DFT results

Zr2N (space group I41/amd) by HSE12s+SOC (remark: doubtful: it includes the strain energy of another functional's geometry) -> relative energy vs. the P42/mnm polymorph -1.35 meV/atom
MgZn2P2 (space group P-3m1) by hybrid DFT (HSE06) (remark: without LO-TO splitting) -> maximum zone-center phonon frequency (no LO-TO splitting) 297 cm-1
KRhF6 (space group R-3), at 5 GPa by PET-OMat-S (machine-learned potential) -> cell volume per atom 13 Å3/atom
In2Ga2AsSb3 (space group P-4m2) by hybrid DFT (HSE06) -> Debye temperature derived from elastic moduli 247.2 K